Simulation summary

r²SCAN predicts that B on Ga's site next to interstitial Ga in wurtzite GaN (space group P63mc) (charge +1, atom: Ga with 1 B at 1.93 Å and 3 N at 1.93 Å, 1.9 Å from the defect) has a ground-state partial charge on gallium from Bader analysis of 1.43 e and a Δq_Bader(Ga) relative to the pristine bulk of -0.18 e. r²SCAN gives a platinum atom occupying a gallium lattice site (PtGa) in monoclinic InGaZnO4 (indium gallium zinc oxide) (space group P2/m, monoclinic) (Ga and Zn ordered in rows, charge +1, atom: Ga with 5 O at 1.89 to 2.19 Å, 3.2 Å from the defect) a ground-state partial charge on gallium from Bader analysis of 1.91 e and a Δq_Bader(Ga) relative to the pristine bulk of -0.02 e. r2SCAN on r2SCAN+rVV10 geometries predicts that a surface Ga atom (bonded to 3 As, and to C of the adsorbate; 0.1 Å below the adsorbate-free surface's top heavy atom) beside reacted ZnEt2 (split into C2H5Zn (on As) and C2H5 (on Ga)) on bare GaAs(110) (coverage 0.74 per nm²) (remark: other products may be lower) has a Bader effective charge of gallium in the ground state of 0.88 e and a Bader charge on core-ionised Ga, counting the hole's positive charge of 0.88 e. r²SCAN predicts that a fluorine atom occupying an oxygen lattice site (FO) in monoclinic gallia (charge state +1, at the O site coordinated by 3 Ga at 1.84–1.94 Å) has a Q_Ga (Bader, single atom at r = 1.9 Å from the defect centre) of 1.94 e, an average net Bader charge of 2 gallium atoms at a distance of 2.2 Å from the defect centre of 2.00 e, a Q_O (Bader, single atom at r = 2.7 Å from the defect centre) of -1.30 e, an average net Bader charge of 2 oxygen atoms at a distance of 2.8 Å from the defect centre of -1.29 e, an average net Bader charge of 4 oxygen atoms at a distance of 2.9 Å from the defect centre of -1.29 e and an average net Bader charge of 4 oxygen atoms at a distance of 3.0 Å from the defect centre of -1.29 e.